Calculated properties

Q: What does r²SCAN give for ScMn$_6$GaGe$_5$ (P-6m2, hexagonal)?
A: The compression modulus is 131 GPa.

Q: What does r²SCAN give for La$_4$ON$_3$ (Cmmm, orthorhombic)?
A: The compression modulus is 133 GPa.

Task: estimate the r²SCAN result for Sc$_{10}$Ge$_3$Sb$_3$ (P-62m, hexagonal).
Answer: compression modulus 85 GPa

Q: What does r²SCAN+U give for Li2Fe3SbO8 (P63mc)?
A: The compression modulus is 151 GPa.

Q: What does r²SCAN give for In2Cr3O8 (C2/m)?
A: The compression modulus is 188 GPa.

Task: estimate the r²SCAN+rVV10 result for Gd$_2$Ni$_3$Si (P6$_3$/mmc, hexagonal).
Answer: compression modulus 127 GPa

Task: estimate the r²SCAN result for La$_3$Cu$_4$Sn$_4$ (Immm, orthorhombic).
Answer: compression modulus 77 GPa

Q: What does r²SCAN give for BaB$_2$Se$_6$ (Cmce, orthorhombic)?
A: The compression modulus is 25 GPa.

Q: What does r²SCAN give for Sc4TiN5 (Immm)?
A: The compression modulus is 229 GPa.

Q: What does r²SCAN+rVV10 give for Th7Te12 (P-6)?
A: The compression modulus is 75 GPa.

Task: estimate the r²SCAN result for VW$_4$Mo$_4$ (Fmmm, orthorhombic).
Answer: compression modulus 287 GPa

Task: estimate the r²SCAN result for Pt11InGe24 (P2/m).
Answer: compression modulus 109 GPa